According to LAK + defect scattering theory, Cl<sub>i</sub> in wolfram (Im-3m) (remark: spin-orbit coupling would change it) has a residual resistivity increase per at.% of defects, dilute limit of 18.8 μΩ cm per at.%. At the HSE06 level, Pca2₁ Hf<sub>0.5</sub>Zr<sub>0.5</sub>O<sub>2</sub> with an uncompensated oxygen-vacancy concentration of 4.69% of the O sublattice (stress-free, one quasi-random Hf16Zr16O61 cell) (remark: not checked against measurements) shows an orientationally averaged static dielectric constant, clamped cell of 22.6, a mean electronic dielectric constant of 5.08, an ε<sub>aa</sub>(0) at fixed strain, a being the long axis of 19.9, a static dielectric tensor component ε<sub>22</sub> at constant strain of 24.2 and a static dielectric constant along the polar c axis at fixed strain of 23.7. According to B3LYP-D4/C-PCM, the second transition state in the aqueous cleavage of the In-O bond of In(OH)2(H2O)-OSn(OH)3 (a cluster model of an oxide of In, Ga, Zn or Sn, such as IGZO or ITO) by H2O2 (keeping its O-O bond) (3 further explicit waters, etchant at 1 mol/L, a path on which the metal first binds the new group; at this point: 2 H transfers) has an In(central)–O(leaving) bond length of 2.184 Å and an abs(ν<sub>imag</sub>) of 1197 cm-1. At the r2SCAN ΔSCF level, Sb on Si's site next to interstitial N in diamond cubic Si (Fd-3m) (charge +2, atom: N with 3 Si at 1.70 to 1.79 Å, part of the defect) (remark: such values missed their lab check; one k-point can split like atoms by about 0.3 eV) shows a N 1s XPS chemical shift vs. N on the Si site (q = -1) of 0.94 eV, a N 1s initial-state CLS vs. N_Si (q = -1) of 0.59 eV and a final-state relaxation contribution to the N 1s BE shift (reference: N on the Si sublattice at charge -1) of 0.35 eV. According to ωB97X-D3(BJ), the post-reactive complex in the gas-phase abstraction reaction of TiI4 with SiCl3 to give TiI3 and SiCl3I (doublet state) has a titanium–iodine distance for the bond that the reaction cleaves of 2.75 Å, a bond order (Mayer) of the Ti–I bond broken on going from reactants to products of 0.55, a Si-I internuclear distance for the bond formed in going from reactants to products of 2.44 Å and a Mayer bond index of the Si-I bond that the reaction creates of 1.04. At the HSE06 ΔSCF on r2SCAN geometries level, the H<sub>i</sub>-Si<sub>Hf</sub> associate in monoclinic hafnium dioxide (charge +1, atom: Si with 4 O at 1.63 to 1.69 Å, part of the defect) (remark: such values missed their lab check; the frozen core may make Si's shifts 10 to 20% too large) shows a Si 2p XPS chemical shift vs. Si on the Hf site (q = 0) of 0.00 eV. At the B2GP-PLYP-D3(BJ)//ωB97X-D3(BJ) level, the gas-phase dissociative ionization e⁻ + TeOF3 → TeF3⁺ + O + 2 e⁻ (remark: not checked against measurements) shows a thermodynamic threshold (T = 0 K) of 11.29 eV. According to r2SCAN, an In atom (bonded to 5 O; to 6 O without the defect; 2.63 Å from the defect) at an O vacancy (charge +2; the missing O was bonded to 3 In and 1 Zn; nearest metals In at 2.5 Å, In at 2.5 Å, In at 2.6 Å, Zn at 2.7 Å and In at 3.3 Å) in amorphous multicomponent oxide with In, Ga and Zn cations in a mole ratio of 10:1:1 (remark: not checked against measurements; a learned potential made the glass; without the cell's charged background, about 0.2 eV higher per unit of positive charge; with the core hole its sign may differ) has an initial-state In 1s core-level binding energy shift relative to the In average in the defect-free film of -0.34 eV and an initial-state In 1s core-level binding energy shift relative to the same atom in the defect-free structure of 0.04 eV. At the ωB97M-V//ωB97X-D3(BJ) level, the gas-phase dissociative electron attachment e⁻ + NEt2 → CH3CH2NCH2 + CH3⁻ (parent molecule: diethylaminyl radical) (remark: not checked against measurements) shows a thermodynamic threshold (T = 0 K) of 0.98 eV. According to PBEsol, wurtzite AlN:In with 16.7% cation substitution and In columns running along the c axis (stress-free, Al40In8N48 cell, single domain) (remark: not checked against measurements) has a C<sub>11</sub> of 342 GPa, a C<sub>12</sub> of 131 GPa, a C<sub>13</sub> of 103 GPa, a C<sub>33</sub> of 337 GPa and a C<sub>44</sub> of 96 GPa. According to LDA, rock-salt MgO with 3 Be for Mg in 16 formula units (one quasi-random cell, stress-free, space group P1, pseudocubic axes a ≤ b ≤ c) (remark: the same calculation in PBEsol on the r2SCAN+rVV10 structure missed its lab check) has an electronic dielectric constant along a of 3.16, a high-frequency dielectric constant along b of 3.18 and an optical-frequency dielectric constant for E ∥ c of 3.13. According to r2SCAN-D4/SMD//B3LYP-D4, the reaction of the F⁻ anion with Ga(OH)<sub>2</sub>(H<sub>2</sub>O)–OGa(OH)<sub>2</sub>(H<sub>2</sub>O) (model compound for Ga<sub>2</sub>O<sub>3</sub>) that cleaves the Ga–O linkage in water (3 further explicit waters, etchant at 1 mol/L, a path on which the metal first binds the new group) (remark: this method missed its lab check; the change with temperature is unreliable; the metal has fewer neighbors than in many solids, so may react far more easily than its film; the metal may hold too few waters; ωB97M-V's barriers on metals are below measured ones; forms with a further bridge, which can be much lower, were left out) has a base-10 logarithm of the per-bond Eyring rate in s⁻¹ at 80 °C and an etchant concentration of 1 mol L⁻¹ of 8.6. At the r2SCAN on HSE06 geometries level, the V<sub>N</sub>-Si<sub>N</sub> associate in beta-trisilicon tetranitride (charge -3, spin 1/2, on the N site with 3 Si at a mean 1.74 Å and the N site with 3 Si at a mean 1.74 Å, about C1 symmetry, nucleus: Si with 3 N at 1.75 to 1.80 Å and 1 Si at 2.18 Å, 5.21 Å from the atom with the most spin) (remark: the isotropic part lacks core polarization) shows a ²⁹Si Fermi contact term of -50.6 MHz and a ²⁹Si anisotropic hyperfine parameter b (with A∥ = a + 2b) of -3.22 MHz. At the scalar-relativistic CCSD(T) level, an isolated pair of neutral Cs and Pt atoms (lowest electronic state found, relative to the separate atoms) (remark: not checked against measurements; lacks spin-orbit coupling, which matters here) shows a potential energy of interaction with the atoms 2 Å apart of 0.482 eV, a potential energy of interaction with the atoms 2.2 Å apart of -1.715 eV and a potential energy of interaction with the atoms 2.4 Å apart of -2.369 eV. At the scalar-relativistic r2SCAN level, an isolated pair of neutral Re and Hg atoms (lowest electronic state found, spin-unrestricted) shows a spin-squared expectation value ⟨S²⟩ at 0.45 Å of 0.76, a spin-squared expectation value ⟨S²⟩ at 0.5 Å of 0.75, a spin-squared expectation value ⟨S²⟩ at 0.6 Å of 0.76, a spin-squared expectation value ⟨S²⟩ at 0.7 Å of 3.76, a spin-squared expectation value ⟨S²⟩ at 0.8 Å of 3.76 and a spin-squared expectation value ⟨S²⟩ at 0.9 Å of 3.76. According to r2SCAN+rVV10, C6H6 adsorbed on methyl-functionalized amorphous SiO<sub>2</sub> (model of SiOCH) with 2.8 Si-CH<sub>3</sub>/nm² and 1.4 OH/nm² (1.45 nm² cell) (remark: one patch of a glass that a learned potential made; the slab may have a lower form) has a dipole moment change per cell upon adsorption (positive end outward = positive) of 0.08 e Å, an adsorption-energy ZPE correction of 0.02 eV and an entropy change upon adsorption within the harmonic approximation, T = 250 °C, p = 1 bar of -131 J/(mol K). According to DD-RSH-CAM, F<sub>i</sub> in cristobalite-like germanium(IV) selenide (I-42d) (remark: a lower state may be missing; this method missed its lab check) has a (+1/-1) CTL above the VBM of 1.28 eV and a (+1/-1) CTL below the CBM of 1.60 eV. At the HSE06 level, magnesium- and molybdenum-codoped wurtzite AlN, with 25% and 8.33% of cation sites occupied, respectively (stress-free, one quasi-random Al32Mg12Mo4N48 cell, single domain) (remark: the same calculation in r2SCAN+rVV10 missed its lab check) shows a piezo coefficient d33 of 10.0 pm/V, a piezo coefficient d31 of -3.7 pm/V, a piezo coefficient d15 of -2.7 pm/V and a piezoelectric strain coefficient d33,f of a laterally clamped film, along c of 7.02 pm/V. At the r2SCAN+rVV10//rev-vdW-DF2 level, Al(CH<sub>3</sub>)* → Al* + CH<sub>3</sub>* on Rh(211) (remark: the same calculation in rev-vdW-DF2 missed its lab check; the slab's lower magnetic state isn't used) shows a forward activation barrier from the adsorbed reactant of 0.36 eV. According to r2SCAN+rVV10, O<sub>3</sub> on hydroxylated bixbyite In<sub>2</sub>O<sub>3</sub>(111) with 3.4 bridging OH per nm² (coverage 0.56 per nm², intact) has an adsorbate net charge from Bader analysis of -0.28 e and a vacuum level shift ΔE<sub>vac</sub> due to adsorption of 0.00 eV. According to ωB97X-D3(BJ), gaseous H2SO4⁻ (doublet, in loosely held pieces, anion of: sulfuric acid) has a shortest S–O interatomic distance of 1.468 Å and a shortest O–H interatomic distance of 0.969 Å. At the LDA on r2SCAN geometries level, shear displacement of 1/6[11-2] across the (111) slip plane in germanium (Fd-3m) (in the glide set, under 3% tensile strain along the plane's normal, counting the work against that constant stress) (remark: not checked against measurements) shows a γ<sub>us</sub> (normal relaxation only) of 1370 mJ/m² and a GSFE at full slip (normal relaxation only) of 62.6 mJ/m². According to LAK on r2SCAN geometries, a Zn atom (bonded to 4 O and 1 H; to 4 O without the defect; 1.98 Å from the defect) at interstitial H (charge -1; as H on metal; nearest metals Zn at 1.6 Å, Zn at 2.0 Å, Zn at 2.5 Å, Zn at 2.7 Å and Zn at 3.1 Å) in amorphous In-Ga-Zn oxide (In:Ga:Zn = 1:1:4) (remark: such values missed their lab check; a learned potential made the glass; usually not the lowest form at this charge) has a QCC C_Q for Zn-67 of -14.2 MHz. At the r2SCAN+rVV10 level, one Na atom on free-standing monolayer 1H-MoS2 with one S vacancy in the upper face, at 2% biaxial tension (remark: this method missed its lab check) shows an E<sub>bind</sub> at the most favourable binding site, free-atom reference, positive when bound of 2.65 eV, a relative energy of the permeation transition state (reference: isolated atom) of 3.63 eV, a ΔE at the most stable site vs. bulk Na of -1.52 eV, a transition-state energy of through-layer migration, bulk sodium as reference of 4.76 eV, an energy at the most stable site relative to an adatom on the pristine sheet of -0.83 eV and an energy of the penetration transition state referenced to the adatom on the pristine sheet of 5.46 eV. According to RPBE, the Σ9 (114)[1-10] symmetric tilt grain boundary in rock-salt TiC (remark: not checked against measurements) has a σ<sub>GB</sub> (grain boundary energy) of 1.528 J/m^2. According to LDA, Ca-doped wurtzite Al<sub>0.75</sub>Sc<sub>0.25</sub>N with 6.25% cation substitution and compensating N vacancies on 2.08% of N sites (stress-free, one quasi-random Al33Sc12Ca3N47 cell) (remark: the same calculation in r2SCAN+rVV10 missed its lab check) has a kt2 (electromechanical coupling) of 21.5 %. According to r2SCAN-D4/SMD//B3LYP-D4, the aqueous cleavage of the Si-O bond of Si(OSiH3)3-OH (a cluster model of SiO2) by two HF (3 further explicit waters, etchant at 1 mol/L, its parts already together, associative path) (remark: this method missed its lab check) has a Gibbs free energy barrier at 25 °C (largest rise from the reactants or any preceding minimum) of 60.3 kJ mol⁻¹ and a common logarithm of the transition-state theory (TST) rate per bond per second with 1 molar pre-associated etchant at 25 °C of 2.2. According to r2SCAN on r2SCAN+rVV10 geometries, an N atom (bonded to 2 C) of gaseous N,N'-diisopropylacetamidine (HiPr-amd) (isolated molecule) has a ground-state partial charge on N from Bader analysis of -1.31 e and a Bader atomic charge q(N) in the core-hole final state, hole charge counted of -1.18 e. At the rev-vdW-DF2 level, tantalum(IV) iodide (P-1) (remark: not checked against measurements) shows a heat of formation at 298 K from solid tantalum and I2 gas at 1 bar, with harmonic phonons of -0.737 eV atom⁻¹. At the r2SCAN-D4//rev-vdW-DF2 level, solid C2H8GeO (SMILES CO[CH2][GeH3]) (molecular crystal, space group Pna21, 8 formula units per primitive cell, hypothetical packing copied from the Si analogue) (remark: the same calculation in rev-vdW-DF2 missed its lab check on differences between like compounds) shows a sublimation energy at 0 K without ZPE of 44.7 kJ mol⁻¹, a latent heat of sublimation at 298 K, estimated by subtracting 2RT from the static energy of 39.8 kJ mol⁻¹ and a D4 dispersion contribution to the static sublimation energy of 23.8 kJ mol⁻¹. According to r2SCAN with HSE06 band edges, Fe on Mg's site in MgO (Fm-3m) (remark: such peaks were too low in GaN; this method missed its lab check on levels) has a photoluminescence peak energy for radiative recombination of a conduction-band electron with the defect in charge state +1 of 2.16 eV. At the ωB97X-D3(BJ) level, gaseous Sr(allyl)2⁺ (doublet, cation of: bis(allyl)strontium) shows a charge on the Sr atom from Hirshfeld population analysis (HPA) of 0.93 e, a least positive Hirshfeld charge on one allyl ligand of -0.24 e, a most positive Hirshfeld charge on one allyl ligand of 0.31 e, a Hirshfeld spin density on Sr of 0.07, a lowest Hirshfeld spin population on one allyl ligand of 0.00 and a highest Hirshfeld spin population on one allyl ligand of 0.93.